{"formula": "PaSc2Co2", "sg": "Immm", "xc": "r2SCAN", "electrons per atom (filled shells, Pa 6d)": 3.9, "band centre from the Fermi level (filled shells, Pa 6d) [eV]": -2.52, "electrons per atom (filled shells, Pa 5f)": 1.8, "band centre from the Fermi level (filled shells, Pa 5f) [eV]": -1.70, "electrons per atom (filled shells, Sc 3d)": 1.7, "band centre from the Fermi level (filled shells, Sc 3d) [eV]": -1.58}
{"formula": "AgInSr", "sg": "Pnma, #62", "xc": "r2SCAN", "electrons per atom (filled shells, Ag 4d)": 9.8, "band centre from the Fermi level (filled shells, Ag 4d) [eV]": -5.09, "electrons per atom (filled shells, In 5s)": 1.5, "band centre from the Fermi level (filled shells, In 5s) [eV]": -5.43, "electrons per atom (filled shells, In 5p)": 2.8, "band centre from the Fermi level (filled shells, In 5p) [eV]": -1.87}